DFT-HSE06 gives the (110) surface of Ru3RhAl4 (P4/mmm) (6.3 Å film) a calculated band-gap energy of 0.00 eV.
mBJ gives FrCs2NbO4 (I-42m) a calculated band-gap energy of 5.30 eV.